r2SCAN+SOC run on hexagonal LaAg2Al3 in P6/mmm, substitutional hafnium on the lanthanum site, 1-in-9 replacement finished: density of states within about 0.4 eV of the Fermi energy = 0.287 states/eV per atom
HSE06 run on Cd3Zn4Te7 in P1, Sb substituting for Te (site 3 of 7), 1 in 14 finished: energy of substitution = 1.91 eV
LDA run on monoclinic V5Al2 (1 0 0) in C2/m, d_slab = 9.1 Å finished: density of states within about 0.2 eV of the Fermi energy = 1.035 states/eV per atom
r2SCAN run on triclinic Sc6P3As2Sb in P-1, substitutional hafnium on the scandium site (next to 2 As, 3 P and 1 Sb), 1-in-18 replacement finished: energy of substitution = 0.44 eV
HSE06 run on monoclinic LaMnF5 in C2/c, substitutional iron on the manganese site, 1-in-4 replacement (remark: not the ground state) finished: calculated maximum bandgap in the neighbourhood of the Fermi energy = 4.184 eV, calculated gap between the highest occupied and lowest unoccupied levels = 4.184 eV, net spin magnetisation per cell = 19 μ_B, maximum spin magnetic moment on a single atom = 4.422 μ_B
HSE06 run on WMoIrAg, (001) film, about 10 Å thick (on the ordered crystal's own axes), with Ru for the outermost Mo finished: density of states within about 0.2 eV of the Fermi energy = 0.790 states/eV per atom
r2SCAN run on monoclinic Pb3Sn2Se2Te3 (1 1 0) in C2/m, d_slab = 8.3 Å finished: average nearest-neighbor distance = 2.862 Å, slab thickness d between the centres of the outermost atoms = 7.226 Å, shortest interatomic distance = 2.789 Å
PBEsol run on trigonal RbMnVBr6 in P312, neutral interstitial vanadium, 27-atom host supercell finished: density of states within about 0.4 eV of the Fermi energy = 0.486 states/eV per atom, spin polarization P close to the Fermi level = 99.93 %, net spin magnetisation per cell = 26 μ_B, maximum spin magnetic moment on a single atom = 4.435 μ_B
LAK run on cubic MoCr4Pt in F-43m finished: density of states within about 0.4 eV of the Fermi energy = 0.893 states/eV per atom
r2SCAN+rVV10 run on AuAg2Sn in I-4m2, (100) surface, 6.5 Å film finished: surface energy γ = 1.03 J/m2
PET-OMAD-S (machine-learned potential) run on orthorhombic TiNbW2N4 in Pmm2, neutral tungsten vacancy (site 2 of 2), 32-atom cell, chemical potentials of the pure elements finished: formation enthalpy = -1.60 eV
r2SCAN+D4 run on monoclinic Bi5SbS9 in Cm (remark: doubtful: it includes the strain energy of another functional's geometry) finished: formation energy = -0.44 eV/atom
SevenNet-0 (machine-learned potential) run on trigonal NaBaGaF6 in P312, neutral interstitial fluorine, 27-atom cell, chemical potentials of the pure elements finished: formation enthalpy = -0.24 eV
r2SCAN run on tetragonal CuAgB2Se4 in I-4 (remark: doubtful: the cell and its end members may not have kept one structure) finished: mixing energy relative to CuBSe2 and AgBSe2 in the I-42d structure = 27.09 meV/atom
r2SCAN run on tetragonal Zr2NbSi2 in P4/mbm, substitutional tungsten on the niobium site, 1-in-6 replacement finished: density of states within about 0.4 eV of the Fermi energy = 0.418 states/eV per atom
PET-OMat-S (machine-learned potential) run on trigonal TiPdGe in P31m, substitutional niobium on the palladium site, 1-in-9 replacement finished: energy of substitution = 0.22 eV
DD-PBE0 run on KTlTeSe4 in Cm, neutral Te-on-Se antisite (site 2 of 2), 28-atom cell finished: calculated maximum bandgap in the neighbourhood of the Fermi energy = 1.051 eV, calculated gap between the highest occupied and lowest unoccupied levels = 1.051 eV
rVV10 run on PbPo in Fm-3m, (001) surface, 6.6 Å film (remark: doubtful: it includes the strain energy of another functional's geometry) finished: surface energy γ = 0.29 J/m2
r2SCAN run on trigonal FrRb2Br3 in P-3m1, neutral francium vacancy, 24-atom host supercell finished: average displacement of first-nearest-neighbor atoms away from the defect site = 0.149 Å, max. displacement of host atoms = 0.149 Å
MACE-MPA-0 (machine-learned potential) run on HfTiMoNi in F-43m, (110) surface, 4.4 Å film finished: surface energy γ = 1.81 J/m2
HSE06 run on tetragonal LaCu2Sb2Se2O4 in I4/mmm, substitutional cobalt on the copper site, 1-in-8 replacement finished: net spin magnetisation per cell = 2.312 μ_B, maximum spin magnetic moment on a single atom = 2.409 μ_B
LDA run on tetragonal Ir2NiO6 (0 0 1) in P42/mnm, d_slab = 9.2 Å finished: density of states within about 0.2 eV of the Fermi energy = 0.810 states/eV per atom, spin polarization P close to the Fermi level = -2.25 %, maximum spin magnetic moment on a single atom = 0.610 μ_B
mBEEF run on tetragonal ordered CaPt2Ga1.5Al0.5 in P-4m2, neutral platinum vacancy (site 3 of 3), 30-atom host supercell finished: density of states within about 0.4 eV of the Fermi energy = 0.415 states/eV per atom
TASK run on monoclinic Hf2NbWC4 (0 1 0) in C2/m, d_slab = 7.9 Å finished: calculated band gap E_g = 0.00 eV
HSE06 run on tetragonal Ta5Ru (1 1 0) in P4/mmm, d_slab = 4.5 Å finished: work function = 4.56 eV
PBEsol run on monoclinic Nb3WV2C6 in Pm, neutral carbon vacancy (site 6 of 6), 24-atom cell, chemical potentials of the pure elements finished: formation enthalpy = 0.14 eV
HSE06 run on CrB-type ScSi in Cmcm, substitutional tungsten on the scandium site, 1-in-14 replacement finished: energy of substitution = 2.18 eV
rSCAN run on tetragonal Ga4NPAs2 in I-42m finished: calculated band gap E_g = 0.56 eV
r2SCAN run on BaAu3Ge, (100)-cut slab, slab thickness of about 12 Å, indexed in the ordered cell, Au atoms nearest the surface replaced with Zn finished: work function = 3.65 eV
PBEsol run on CmO2 in Fm-3m, (111) surface, 9.3 Å film finished: magnetization M = 2.00 μB/atom
HSE06 run on MgCd2S3, (10-10) film, about 10 Å thick ({211} on the underlying cubic axes), with Mn for the outermost Cd finished: magnetization M = 0.56 μB/atom
r2SCAN run on tetragonal CuHg2AlSe4 in I-4, substitutional gallium on the aluminum site, 1-in-4 replacement finished: unit-cell parameter a = 5.922 Å, c = 11.53 Å, average nearest-neighbor distance at the 4-coordinate dopant site = 2.432 Å, lattice volume change on a per-atom basis = 0.170 %